First-principles data

Calculations on a SrTl/a-HfO2 gate stack with r2SCAN with HSE06 band edges (remark: a learned potential made the glass; doubtful) yield a hole barrier of 4.545 eV. Calculations on a-Nb0.9Dy0.1O1.75N0.44/4H-SiC with r2SCAN with hybrid band edges (remark: a learned potential made the glass; 4f levels left out) yield a hole barrier of 1.203 eV. Calculations on crystalline Ti3Ru on amorphous ZrO2 with r2SCAN with HSE06 band edges (remark: a learned potential made the glass; doubtful) yield a hole barrier of 4.317 eV. With r2SCAN with HSE06 band edges, we obtain for a largely disordered AlIr/a-Al2O3 gate stack, with 2 O/nm² at the interface (remark: a learned potential made the glass; doubtful) a hole barrier of 3.818 eV. Calculations on an Ir3Sb/a-HfSiO4 gate stack with r2SCAN with HSE06 band edges (remark: a learned potential made the glass; doubtful) yield a hole barrier of 3.75 eV. With r2SCAN+rVV10 with HSE06 band edges, we obtain for Pm-3m CoAl(110) on R-3m Bi2Se3(0001) (remark: this method failed a lab check: a barrier's change between two metals on one substrate) a hole barrier of 0.87 eV. With r2SCAN with HSE06 band edges, we obtain for Ru3Al on amorphous ZrO2 (remark: a learned potential made the glass; doubtful) a hole barrier of 3.702 eV. Calculations on largely disordered CaRh on amorphous HfO2 with 7 O/nm² between them with r2SCAN with HSE06 band edges (remark: a learned potential made the glass; doubtful) yield a hole barrier of 4.195 eV. With r2SCAN with HSE06 band edges, we obtain for crystalline Ni on amorphous ZrO2 (remark: a learned potential made the glass; doubtful) a hole barrier of 3.353 eV. Experimentally, Ni on ZrO2 (cubic) has a Schottky barrier for holes of 3.76 eV (single crystal, (001) face, yttria-stabilised, about 0.5 monolayer Al at interface, XPS). Calculations on a crystalline RuZn/a-Al2O3 gate stack, with 4.5 O/nm² at the interface with r2SCAN with HSE06 band edges (remark: a learned potential made the glass; doubtful) yield a hole barrier of 3.159 eV. With r2SCAN with hybrid band edges, we obtain for a-Y0.5Zr0.5O1.27N0.32/GaN (remark: a learned potential made the glass) a hole barrier of 0.112 eV. With r2SCAN with hybrid band edges, we obtain for a-Si0.9Al0.1O0.43N1.01/4H-SiC (remark: a learned potential made the glass) a hole barrier of 0.698 eV. Calculations on crystalline Ti3W on amorphous HfO2 with 2 O/nm² between them with r2SCAN with HSE06 band edges (remark: a learned potential made the glass; doubtful) yield a hole barrier of 4.245 eV. Calculations on a largely disordered MgNi/a-HfO2 gate stack, with 2 O/nm² at the interface with r2SCAN with HSE06 band edges (remark: a learned potential made the glass; doubtful) yield a hole barrier of 4.36 eV. With r2SCAN with HSE06 band edges, we obtain for largely disordered Ba3Hf on amorphous HfO2 with 4.5 O/nm² between them (remark: a learned potential made the glass; doubtful) a hole barrier of 4.613 eV. Calculations on a largely disordered Tl/a-HfO2 gate stack, with 4.5 O/nm² at the interface with r2SCAN with HSE06 band edges (remark: a learned potential made the glass; doubtful) yield a hole barrier of 2.901 eV. With r2SCAN with hybrid band edges, we obtain for amorphous La0.6B0.4O1.5 on GaN (remark: a learned potential made the glass) a hole barrier of 0.874 eV. With r2SCAN with HSE06 band edges, we obtain for a crystalline NiPt/a-Al2O3 gate stack (remark: a learned potential made the glass; doubtful) a hole barrier of 3.148 eV. With r2SCAN with hybrid band edges, we obtain for a-Ta0.8Si0.2O1.46N0.63/GaN (remark: a learned potential made the glass) a hole barrier of -0.019 eV. With r2SCAN with HSE06 band edges, we obtain for a crystalline Ti3HfN4/a-ZrO2 gate stack, with 2 O/nm² at the interface (remark: a learned potential made the glass; doubtful) a hole barrier of 3.992 eV. With r2SCAN with HSE06 band edges, we obtain for a largely disordered MgPt/a-HfO2 gate stack (remark: a learned potential made the glass; doubtful) a hole barrier of 4.009 eV. Calculations on crystalline Mo3TaN4 on amorphous HfO2 with 4.5 O/nm² between them with r2SCAN with HSE06 band edges (remark: a learned potential made the glass; doubtful) yield a hole barrier of 3.161 eV. With r2SCAN with hybrid band edges, we obtain for a-Ti0.7Hf0.3O2/4H-SiC (remark: a learned potential made the glass) a hole barrier of 2.001 eV.